DFT results

When Ti$_2$NbHfSi$_4$ in Pmmm is calculated with PET-OMat-S (machine-learned potential) (remark: without LO-TO splitting), the highest-frequency Γ mode without LO–TO splitting is 376 cm^-1.